DFT results

[SCAN+rVV10] Ga₂Al₂NP₃ (No. 160), neutral aluminum-on-phosphorus antisite defect (next to 3 Al and 1 Ga), simulation box of 32 atoms (remark: doubtful: the moment doesn't fit the electron count, so bands are partly filled on this k-mesh): theoretical gap between filled and empty levels = 0.000 eV
[HSE06] RbICl (No. 2), calcium substitutional on rubidium, substituted fraction x = 1/10: theoretical gap between filled and empty levels = 1.569 eV, net spin moment of the cell = 1 μB, largest spin moment on one atom = 0.379 μB
[r2SCAN+rVV10] c-BAs, cobalt substitutional on boron, substituted fraction x = 1/27: theoretical gap between filled and empty levels = 0.000 eV
[HSE06] GeO, arsenic substitutional on oxygen in a sheet, 25% As doping: theoretical gap between filled and empty levels = 0.000 eV